First-principles data

formula	system	functional	remark	result
bare monoclinic HfO2(-111) substrate	ordered monolayer of the alcohol C12H26O (R-OH → RO* + H*, R = dodecyl, H* on a surface anion), 2.29 molecules/nm², 1 per cell	r2SCAN+rVV10 on rev-vdW-DF2 geometries	not checked against measurements	energy of reaction per attached molecule starting from the unfunctionalised substrate and the gas (negative if downhill) -2.67 eV
short-circuited RuAl(110)/Hf0.5Zr0.5O2(001)/RuAl(110) capacitor with a ferroelectric Pca2_1 film	4 cation planes thick, ordered alloy, CsCl-type RuAl strained to fit the film, abrupt single-domain model, polarization counted from cubic fluorite, at the interface that the polarization points toward	r2SCAN+rVV10	not checked against measurements; the film reconstructed here	Zr(film)–Ru(electrode) contacts per unit interface area 7.6 per nm²; shortest Zr(film)–Ru(electrode) distance 2.49 Å; average Zr(film)–Ru(electrode) contact distance 3.02 Å; Hf(film)–Ru(electrode) contacts per unit interface area 7.6 per nm²; shortest Hf(film)–Ru(electrode) distance 2.59 Å; average Hf(film)–Ru(electrode) contact distance 3.11 Å
otherwise H-covered Si(001)-2×1	reaction AsH2* + H* → AsH* + H2(g) (elimination from an adsorbed fragment; the group's H leaves with the other site's H) at the two atoms of one dimer (Ge-AsH2 and Ge-H), 2.36 nm² cell	HSE06-D3(BJ)//r2SCAN+rVV10	not checked against measurements; the path's product lies well above the lowest	energy of reaction to the adsorbed products (desorption not included) 1.79 eV
gas-phase dissociation CH2OMe⁻ (rearranged) → CH3OCH + H⁻	parent molecule: methoxymethyl radical	ωB97M-V//ωB97X-D3(BJ)	not checked against measurements	energy of dissociation at 0 K 4.39 eV
RuFCl2⁻ + Cl dissociation channel of electron attachment to an isolated RuFCl3 molecule	-	PBE0-D3(BJ)//ωB97X-D3(BJ)	not checked against measurements; a ground state's spin is unsure	minimum energy thermochemically required for the reaction at 0 K -1.04 eV
β-Si3N4 (0001) facet functionalized with NH2 at 6.0/nm² and NH at 6.0/nm²	Hf atom (in Cl2H3HfN2; bonded to 2 N and 2 Cl, and to 4 N of the surface) of the adsorbed product of the step N-HfCl3* + N2H4 → N-HfCl2(NHNH2)* + HCl (earlier: HfCl4 binds at N-H and loses Cl as HCl), 0.67 nm⁻² coverage	r2SCAN ΔSCF on r2SCAN+rVV10 geometries	not checked against measurements; the product may have lower forms; less sure for a transition metal in a compound	ΔBE(Hf 4f7/2) vs. gas-phase HfCl4 (reference Hf bonded to 4 Cl) -4.27 eV; initial-state contribution to the Hf 4f7/2 core-level shift relative to Hf bonded to 4 Cl in gas-phase HfCl4 -2.89 eV; final-state effect on the Hf 4f7/2 core-electron binding energy shift from Hf bonded to 4 Cl in gaseous HfCl4 -1.38 eV
Sc in place of Al paired with O in place of N at the 180° domain wall on (10-10) in wurtzite AlN	the zigzag inversion boundary IDB*, charge +1, defect at (0.333, 0.667, 0) and (0.333, 0.667, 0.5) of the non-polar parent's cell, one defect per 93 Å² of wall, wall moving held flat	HSE06 on r2SCAN+rVV10 geometries	not checked against measurements; uncorrected for its images' field, which can attract the wall	energy barrier for the DW to step through the point defect, easy direction of motion 2.988 eV; barrier to the wall stepping through the defect in the less favourable direction 3.508 eV; overall energy barrier for the domain wall to pass the defect, easier direction 3.343 eV; overall energy barrier for the domain wall to pass the defect, harder direction 3.524 eV
amorphous indium gallium zinc oxide with an atomic ratio of In:Ga:Zn = 1:4:1	Ga atom (bonded to 5 O; 2.83 Å from the defect) at an O vacancy holding one H (charge -1; as H on metal; the missing O was bonded to 3 Ga; nearest metals Ga at 1.8 Å, Ga at 2.2 Å, Ga at 2.4 Å, Ga at 2.8 Å and Zn at 3.2 Å)	LAK on r2SCAN geometries	such values missed their lab check; a learned potential made the glass; it may ionize in a larger cell; metals trap two of the electrons, and in HSE06 such forms are almost never as stable as charge +1; the sign means little, as η is near 1	⁷¹Ga QCC (C_Q) 16.4 MHz
magnesia	Cd incorporated on the Mg sublattice (Cd_Mg), neutral, defect concentration 1 × 10²⁰ cm⁻³	r2SCAN + T-matrix and Boltzmann transport	this method missed its lab check	⟨τph-def⁻¹⟩ at 2 THz (mass difference only) 1.8 ns⁻¹; ⟨τph-def⁻¹⟩ at 3 THz (mass difference only) 22 ns⁻¹; ⟨τph-def⁻¹⟩ at 4 THz (mass difference only) 300 ns⁻¹; ⟨τph-def⁻¹⟩ at 6 THz (mass difference only) 76 ns⁻¹; ⟨τph-def⁻¹⟩ at 8 THz (mass difference only) 30 ns⁻¹; ⟨τph-def⁻¹⟩ at 12 THz (mass difference only) 21 ns⁻¹
gas-phase dissociation MnCpF → MnF + Cp	-	PBE0-D3(BJ)//ωB97X-D3(BJ)	not checked against measurements	bond dissociation energy at 0 K 3.18 eV
the reaction CH2CC* → CHCC* + H* on Al-terminated Al3Ta(110)	-	harmonic transition-state theory on r2SCAN+rVV10//rev-vdW-DF2	the same calculation in rev-vdW-DF2 missed its lab check on barriers	log10 k_fwd (s⁻¹) at 200 °C 1.2; log10 k_fwd (s⁻¹) at 300 °C 3.2; log10 k_fwd (s⁻¹) at 400 °C 4.7; log10(k_rev/s⁻¹) at 300 °C, per site at unit coverages 1.6
beta-gallia	vacancy on the O sublattice (V_O), charge +2, on the Ga site with 4 O at 1.84 to 1.87 Å and the O site with 4 Ga at 1.87 to 2.08 Å, atom: Ga with 5 O at 1.85 to 2.04 Å, 2.2 Å from the defect	r2SCAN ΔSCF	such values missed their lab check, which had only other elements	Ga 2p BE shift referenced to the same crystallographic site in the pristine host 1.00 eV; Ga 2p core-level shift with respect to the site-averaged pristine bulk value 0.96 eV; initial-state Ga 2p binding-energy shift with respect to the corresponding site in the pristine crystal 1.04 eV; final-state relaxation contribution to the Ga 2p BE shift from the perfect-lattice value at the same site -0.04 eV
silicon	Au-Sb pair (Au_Si–Sb_Si), spin magnetic moments of 1 and 2 μB in charge states +1 and 0, respectively	DD-r2SCAN	the spin is unsure; such values missed their lab check	classical (Franck-Condon) emission energy for radiative electron capture at charge +1 0.77 eV; vertical optical ionization energy, electron to the conduction band, initial charge state 0 0.98 eV; Eem for hole capture at q = 0 (vertical, if radiative) 0.17 eV; vertical photoionization energy for hole emission from charge state +1 0.38 eV
wurtzite ZnO alloyed with Li and Al at 16.7% and 16.7% of the cation sites, respectively	zero stress, one Zn32Li8Al8O48 special quasirandom structure (SQS)	LDA	not checked against measurements	a-axis lattice parameter 3.148 Å; c-axis length 5.040 Å
the gas-phase reaction VMe4 + H2O → VMe3(OH) + CH4	-	CCSD(T)//PBE0-D3(BJ)	not checked against measurements	reaction enthalpy ΔHr at T = 298 K -158.2 kJ/mol
Ru(CH3C(CH)CHC(CH2)CH3) adsorbed on Ru(0001)	-	rev-vdW-DF2	this method missed its lab check	formation energy referenced to solid Ru and gas-phase CH4 and H2 5.89 eV